Calculated properties

- α-osmium tetraphosphide (space group P2₁/c, #14), (010) face, 18.7 Å thin film: r²SCAN+SOC (remark: doubtful: it includes the strain energy of another functional's geometry) surface energy per unit area 1.6 J m⁻²